Computed values

nickel monosilicide on silicon(110), with segregated S by r2SCAN → interface energy E$_{int}$ 1.08 J m-2
nickel on germanium(110) by r2SCAN → interface energy E$_{int}$ 0.35 J m-2
I41/amd YSi2(001) on Fm-3m Cu(100) by r²SCAN+rVV10 → interfacial work of separation 2.70 J m-2, minimum interfacial distance 2.22 Å, contact potential difference -0.05 eV
interface between platinum(111) and yttrium tantalate ($\bar{1}$11) by r²SCAN+rVV10 → interfacial distance 2.05 Å
Ni$_2$In on InAlAs$_2$(001) by r²SCAN with HSE06 band edges (remark: this method failed its lab check) → n-type Schottky barrier 0.74 eV, p-type Schottky barrier 0.62 eV
film of hexagonal tungsten carbide (10$\bar{1}$0) on cubic cadmium selenide (100) by r²SCAN+rVV10 (remark: this method failed a lab check: work of separation) → interfacial work of separation 1.20 J m-2
film of cubic aluminum(111) on cubic LaNi$_2$(111) by r²SCAN+rVV10 → minimum interfacial distance 2.41 Å
triclinic HZO(001) [baddeleyite (001)] on top of orthorhombic Sr$_3$SiO(010) by r²SCAN+rVV10 with HSE06 band edges → valence band step from Sr$_3$SiO to HfZrO$_4$ -4.67 eV, conduction band step from Sr$_3$SiO to HfZrO$_4$ 0.01 eV
TaNi$_2$ on germanium(111) by r²SCAN with HSE06 band edges (remark: this method failed its lab check) → n-type Schottky barrier 0.56 eV, p-type Schottky barrier 0.09 eV
I4/mcm Ta2Ni(110) on R3m GeTe(11-20) by r²SCAN+rVV10 with HSE06 band edges (remark: this method failed a lab check: a barrier's change between two metals on one substrate) → n-type Schottky barrier 0.82 eV
cobalt monosilicide on aluminum nitride (0001) by r2SCAN → interface energy E$_{int}$ 2.68 J m-2
a-Hf$_{0.6}$Si$_{0.4}$O$_2$ on gallium nitride by r2SCAN (remark: a learned potential made the glass) → density of the dielectric 5.675 g cm⁻³, insulator's high-frequency relative permittivity ε$_∞$ 3.046
a-Hf$_{0.8}$Si$_{0.2}$O$_2$ on Si$_3$Ge by r2SCAN (remark: a learned potential made the glass; this method failed its lab check) → density of the dielectric 7.285 g cm⁻³, insulator's high-frequency relative permittivity ε$_∞$ 3.510
F-43m CdSe(110) on F-43m ZnTe(110) by r²SCAN+rVV10 with dielectric-dependent hybrid r²SCAN band edges → valence band step from ZnTe to CdSe -0.92 eV; vs expt.: the interface of ZnTe with CdSe (zincblende): valence band offset = 0.64 eV (in size, film, type II alignment, x-ray photoelectron spectroscopy)
film of tetragonal Cs$_2$HgO$_2$(001) on tetragonal Ba$_4$Sb$_2$O(001) by r²SCAN+rVV10 → interfacial work of separation 0.34 J m-2, minimum interfacial distance 2.47 Å, interface dipole potential -2.16 eV
film of cubic sodium(100) on cubic magnesium oxide (100) by r²SCAN+rVV10 (remark: this method failed a lab check: work of separation) → interfacial work of separation 0.34 J m-2
interface between aluminum(111) and TaN-terminated ditantalum nitride ($\bar{1}$2$\bar{1}$1) by r²SCAN+rVV10 → interfacial distance 2.18 Å
Si$_{0.5}$Ge$_{0.5}$/silicon heterostructure grown on Si$_{0.5}$Ge$_{0.5}$(110) by HSE06 with spin–orbit coupling → conduction band step from Si$_{0.5}$Ge$_{0.5}$ to Si -0.300 eV, valence band step from Si to Si$_{0.5}$Ge$_{0.5}$ 0.283 eV, calculated energy gap of Si$_{0.5}$Ge$_{0.5}$ 0.991 eV, calculated energy gap of Si 0.975 eV; vs expt.: the interface of Si with Si0.5Ge0.5: conduction band offset = 60 meV, or 0.06 eV (in size, film, 298 K, superlattice layers thicker than critical thickness, approximate, I-V transport), valence band offset = 240 meV (Si0.5Ge0.5's edge is the higher, film, strained, on Si0.75Ge0.25 buffer, error 60 meV, in situ x-ray photoemission)
cubic silicon(100) on top of orthorhombic barium iodide (100) by r²SCAN+rVV10 with HSE06 band edges → valence band step from BaI$_2$ to Si 2.25 eV, conduction band step from BaI$_2$ to Si -0.53 eV
1L-phosphorene/1L-zirconium nitride iodide by r²SCAN+rVV10 with HSE06 band edges → conduction band step from ZrNI to phosphorene 0.404 eV
P21/m Pt6Si5(001) on P21/c LaVO4(010) by r²SCAN+rVV10 with HSE06 band edges (remark: this method failed a lab check: a barrier's change between two metals on one substrate) → n-type Schottky barrier 0.60 eV, p-type Schottky barrier 4.52 eV
lutetium on cadmium sulfide (0001) by r²SCAN with HSE06 band edges (remark: this method failed a lab check: a barrier's change between two contacts on one III–V crystal; this method failed a lab check: a barrier's change between two nitrides or other such compounds on Si or Ge) → n-type Schottky barrier 0.07 eV, p-type Schottky barrier 2.10 eV
HfNi$_2$Ga on silicon(111) by r²SCAN with HSE06 band edges (remark: this method failed its lab check) → n-type Schottky barrier 0.76 eV, p-type Schottky barrier 0.35 eV
Pnma NiGe(001) on Cm AlGa3N4(010) [wurtzite (11-20)] by r²SCAN+rVV10 (remark: this method failed a lab check: work of separation) → interfacial work of separation 2.01 J m-2
interface between rhodium(111) and TiO2-terminated strontium titanate (001) by r²SCAN+rVV10 → interfacial distance 2.10 Å
In$_{0.6875}$Al$_{0.3125}$As$_{0.3125}$Sb$_{0.6875}$/In$_{0.625}$Ga$_{0.375}$As heterostructure grown on InAs(001) by HSE06 with spin–orbit coupling → conduction band step from In$_{0.6875}$Al$_{0.3125}$As$_{0.3125}$Sb$_{0.6875}$ to In$_{0.625}$Ga$_{0.375}$As -0.754 eV, valence band step from In$_{0.625}$Ga$_{0.375}$As to In$_{0.6875}$Al$_{0.3125}$As$_{0.3125}$Sb$_{0.6875}$ 0.341 eV, calculated energy gap of In$_{0.6875}$Al$_{0.3125}$As$_{0.3125}$Sb$_{0.6875}$ 0.611 eV, calculated energy gap of In$_{0.625}$Ga$_{0.375}$As 0.197 eV
hafnium disilicide on silicon(110), with segregated C by r²SCAN with HSE06 band edges (remark: this method failed its lab check) → n-type Schottky barrier 0.55 eV, p-type Schottky barrier 0.57 eV
film of hexagonal PtSn(10$\bar{1}$0) on tetragonal strontium molybdate (001) by r²SCAN+rVV10 (remark: this method failed a lab check: work of separation) → interfacial work of separation 0.40 J m-2
Hg$_{0.4375}$Zn$_{0.5625}$Se/MgS$_{0.25}$Se$_{0.75}$ heterostructure grown on InP(110) by HSE06 with spin–orbit coupling → conduction band step from Hg$_{0.4375}$Zn$_{0.5625}$Se to MgS$_{0.25}$Se$_{0.75}$ 1.468 eV, valence band step from MgS$_{0.25}$Se$_{0.75}$ to Hg$_{0.4375}$Zn$_{0.5625}$Se 1.165 eV, calculated energy gap of Hg$_{0.4375}$Zn$_{0.5625}$Se 0.981 eV, calculated energy gap of MgS$_{0.25}$Se$_{0.75}$ 3.614 eV
film of hexagonal boron nitride (0001) on orthorhombic barium metasilicate (001) by r²SCAN+rVV10 → interfacial work of separation 0.50 J m-2, minimum interfacial distance 1.54 Å, interface dipole potential 0.98 eV
a-ZrO$_2$ with a largely disordered SrTa metal gate, interfacial oxygen 7 nm⁻² by r2SCAN (remark: a learned potential made the glass) → vacuum WF of the gate electrode with the dielectric removed 2.905 eV
a-Zr$_{0.6}$La$_{0.4}$O$_{1.8}$ on gallium nitride by r²SCAN with hybrid band edges (remark: a learned potential made the glass) → hole injection barrier 0.865 eV